## reaction Al(Me-amd)(CH3)* → Al(Me-amd)* + CH3* on Al-terminated Ni2Al3(10-11), Me-amd: N,N'-dimethylacetamidinate
harmonic transition-state theory on rev-vdW-DF2 results
remark: this method missed its lab check on barriers; the saddle has no imaginary mode on a rigid slab
log10 k_f(200 °C) in s⁻¹: -2.7
log10 k_f(300 °C) in s⁻¹: -0.1
log10 k_f(400 °C) in s⁻¹: 1.7
log10 of the backward rate constant in site⁻¹ s⁻¹ at 300 °C and unit coverages: 2.1

## hydroxyl-covered monoclinic ZrO₂(1̄11) with a bridging OH density of 4.5 × 10¹⁴ cm⁻², surface O atom (bonded to 3 Zr, and to Si of the adsorbate; 0.7 Å below the adsorbate-free surface's top heavy atom) beside intact adsorbed SiCl4, 0.75 nm⁻² coverage
r²SCAN ΔSCF on r²SCAN+rVV10 geometries results
remark: its lab check passed, but had no case like this; partly dissociated, with a bond stretched by over 18%; a bond of the surface opens
O 1s binding energy (referenced to the vacuum level of the adsorbate-free surface, calibrated to one measured line): 535.49 eV
O 1s chemical shift referenced to the substrate's own O 1s line: 0.83 eV
O 1s CLS in the initial-state approximation, relative to the substrate peak: 0.49 eV
final-state component of the O 1s CLS (referenced to the substrate line): 0.34 eV

## one Co adatom at the A step of Mg(0001), the step with a square microfacet
r²SCAN+rVV10 results
remark: this method missed its lab check on barriers; the adatom is metastable, as it's lower once it enters or rearranges the surface
energy barrier for adatom hops across the upper terrace: 0.085 eV
step-edge diffusion barrier (hopping along the step's foot): 0.561 eV
step-down diffusion barrier via the hopping mechanism, relative to the upper-edge site: 0.485 eV
Ehrlich–Schwoebel barrier for hopping (step-descent saddle energy minus terrace saddle energy): 0.304 eV
step-descent barrier by exchange, from the upper step edge: 0.006 eV
ESB for descent by exchange (descent transition state relative to terrace transition state): -0.175 eV

## alpha-alumina, Y_Al–Zn_Al pair, charge +2, spin 3/2, about C1 symmetry, nucleus: Al with 6 O at 1.83 to 2.00 Å, 1.91 Å from the atom with the most spin
DD-PBE0 on HSE06 geometries results
remark: the ground state is unsure; the isotropic part lacks core polarization
isotropic hyperfine parameter a for ²⁷Al: -8.59 MHz
²⁷Al dipolar hyperfine coupling b (A_∥ = a_iso + 2b): 0.41 MHz